[LC-ωPBE-D3(BJ)/SMD//B3LYP-D4 with no outer waters] aqueous equilibrium [Ce(H2O)8]³⁺ + C2H4O7P2⁴⁻ ⇌ [Ce(C2H4O7P2)(H2O)4]⁻ + 4 H2O, ligand, in any protonation state: 1-hydroxyethane-1,1-diphosphonate (remark: the same calculation in ωB97M-V/SMD missed its lab check; the method's mean absolute error on like measurements is 10.4 log units): log10 K_assoc at T = 25 °C = 34.1
[hybrid DFT (HSE06)] rutile SnO2 (P42/mnm), Al on Sn's site next to Sb on Sn's site, charge +1, spin 1/2, about C1 symmetry: integrated spin density summed over all Al sites = -0.01 electrons, integrated spin density summed over all O sites = 1.02 electrons, integrated spin density summed over all Sb sites = 0.00 electrons, integrated spin density summed over all Sn sites = -0.02 electrons
[r2SCAN on r2SCAN+rVV10 geometries] bare AlN(10-10), surface N atom (bonded to 3 Al, and to Ga of the adsorbate; level with the adsorbate-free surface's top heavy atom) beside intact adsorbed GaEt3, coverage 1.08 per nm² (remark: at best metastable, as a reacted form is lower): Bader charge on N in the ground state = -2.21 e, QTAIM charge of N in the presence of the core hole, including the hole's charge = -1.68 e
[DFT (r2SCAN)] GaAl3P4 (P-43m), Mo_i, atomically ordered alloy (remark: the spin is unsure; a lower state may be missing): number of unpaired electrons in the +3 charge state = 3, number of unpaired electrons in the +2 charge state = 2, number of unpaired electrons in the +1 charge state = 1, number of unpaired electrons in the 0 charge state = 0.0, Mo site-projected magnetic moment inside the PAW augmentation sphere, defect charge +3 = 2.07 μB, Mo site-projected magnetic moment inside the PAW augmentation sphere, defect charge +2 = 1.39 μB